DFT results

## MgIr2O4 in Fd-3m, +3% biaxial strain in the (001) plane
GGA-PBE results
volume per atom: 12.2 Å³/atom

## MoCr3O8 in P2/m
LAK results
DOS near EF (about ±0.4 eV): 0.270 states/eV per atom
electron spin polarization in an energy window around EF: 79.46 %
maximum spin magnetic moment on a single atom: 2.561 μ_B